DFT results

Within B2GP-PLYP-D3(BJ)//ωB97X-D3(BJ), the gas-phase dissociative ionization e⁻ + Hf(NH2)2(NMe2)2 → Hf(NH2)2(NMe2) + NMe2⁺ + 2 e⁻ (remark: not checked against measurements; a ground state's spin is unsure; the ion is taken intact, though it has a lower isomer) is found to have a thermochemical threshold at 0 K of 12.95 eV.
the reaction CH2C(O)CHCHCHC* → CH2C(O)CCHCHC* + H* on Rh(211) was studied in harmonic transition-state theory on optB88-vdW//rev-vdW-DF2 (remark: the same calculation in rev-vdW-DF2 missed its lab check on barriers), where its log10 of the forward rate constant in s⁻¹ at 200 °C equals 4.4, its log10 of the forward rate constant in s⁻¹ at 300 °C equals 6.0, its log10 of the forward rate constant in s⁻¹ at 400 °C equals 7.1 and its log10 of the backward rate constant in site⁻¹ s⁻¹ at 300 °C and unit coverages equals 2.9.
A Rh<sub>Ga</sub> center in InGaZnO<sub>4</sub> (space group P2/m, No. 10) (Ga and Zn ordered in rows, charge +2, atom: Zn with 5 O at 1.95 to 2.27 Å, 3.4 Å from the defect) was studied in HSE06 ΔSCF on r²SCAN geometries (remark: such values missed their lab check, which had only other elements), where its Zn 2p BE shift vs. pristine crystal equals 0.91 eV.
Within HSE06 ΔSCF on r²SCAN+rVV10 geometries, a surface Hf atom (bonded to 7 O; 1.8 Å below the adsorbate-free surface's top heavy atom) beside reacted CF3COOH (split into C2F3O2 (on Hf) and H (on O)) on OH-terminated m-HfO<sub>2</sub>(-111) (terminal OH: 2.3 nm⁻², bridging OH: 2.3 nm⁻²) (coverage 0.76 per nm²) (remark: its lab check passed, but had no case like this; other products may be lower; less sure for a transition metal in a compound) is found to have a Hf 4f7/2 core-level shift with respect to the substrate line of 0.19 eV.
the gas-phase reaction Nb(NtBu)Cl3 → Nb(NtBu)Cl2 + Cl was studied in a collision-limit estimate on r²SCAN-D4//PBE0-D3(BJ) (remark: not checked against measurements), where its upper bound on log10(k∞/s⁻¹) at 200 °C equals -31.7, its upper bound on log10(k∞/s⁻¹) at 300 °C equals -23.0 and its upper bound on log10(k∞/s⁻¹) at 400 °C equals -16.8.
In-doped wurtzite AlN with In on 25% of cation sites (stress-free, one quasi-random Al36In12N48 cell, lowest unconstrained path found for polarization reversal in 48 formula units) was studied in r²SCAN+rVV10 (remark: not checked against measurements), where its ΔE<sub>sw</sub> (switching barrier) equals 97.2 meV per formula unit.
Within r²SCAN+rVV10, Cu on free-standing 1L h-BN with a V_B under +2% biaxial strain (tensile) (remark: not checked against measurements; leaving the opening costs more) is found to have a through-sheet diffusion barrier from where the atom lands of 0.66 eV.
Within rev-vdW-DF2//r²SCAN+rVV10, the removal of one surface atom as TiF4(g) on rearranged fluorinated rutile TiO<sub>2</sub>(110) with F at terminal and bridging sites, after HF adsorption to a coverage of 0.9 nm⁻² (1.15 nm² cell) (remark: not checked against measurements; an upper bound; sensitive to the slab's thickness) is found to have a ΔE<sub>rem</sub> (minimum over sites found, any ligands supplied by the surface) of 2.20 eV.